Calculated properties

PW91 gives the (111) surface of Au3Cd (space group Pm-3m) (4.9 Å film) (remark: doubtful) a density of states within about 0.2 eV of the Fermi energy of 0.528 states/eV per atom.
PBEsol gives the (001) surface of rock-salt ZrC (space group Fm-3m) (14.1 Å film) a density of states within about 0.2 eV of the Fermi energy of 0.163 states/eV per atom.
PBEsol predicts that a B1 chromium nitride(110) slab (slab thickness = 8.6 Å) (remark: not the ground state; doubtful: the cells may be in different spin or electronic states, so their differences needn't come from the stated change) has a density of states within about 0.2 eV of the Fermi energy of 0.901 states/eV per atom, a spin polarization near the Fermi level of 9.90 % and a maximum atom-resolved spin moment of 1.679 μB.
LDA gives an atomically thin sheet of SnCuO2 (space group P4mm, tetragonal) (1 layer thick) (remark: doubtful) a density of states within about 0.2 eV of the Fermi energy of 0.260 states/eV per atom.
PBE predicts that the (11-20) surface of NiAs-type PtBi (space group P63/mmc) (4.4 Å film) (remark: doubtful) has a density of states within about 0.2 eV of the Fermi energy of 0.460 states/eV per atom.
PBE gives a MoWSi4(010) slab (space group P21/m, monoclinic) (slab thickness = 6.8 Å) a density of states within about 0.2 eV of the Fermi energy of 0.639 states/eV per atom.
LDA gives an atomically thin sheet of SbNbSe4 (space group P2/m, monoclinic) (2 ML) a density of states within about 0.2 eV of the Fermi energy of 0.192 states/eV per atom.
PBE+D3(BJ) gives an atomically thin sheet of ZrHfSe2Te2 (space group Cm, monoclinic) (1 layer thick) a density of states within about 0.2 eV of the Fermi energy of 0.209 states/eV per atom.
PBEsol gives InGaTe2 (space group R-3m) a density of states within about 0.2 eV of the Fermi energy of 0.420 states/eV per atom and an average v_F of 9.417 10⁵ m/s.
PBEsol gives the (010) surface of TaNbB2 (space group Amm2) (9.8 Å film) a density of states within about 0.2 eV of the Fermi energy of 0.506 states/eV per atom.
r2SCAN gives the (100) surface of HfWO4 (space group P-1) (15.0 Å film) a density of states within about 0.2 eV of the Fermi energy of 0.221 states/eV per atom.
PBE predicts that the (11-20) surface of 1H-CaAlSi (space group P-6m2) (16.8 Å film) has a density of states within about 0.2 eV of the Fermi energy of 0.382 states/eV per atom.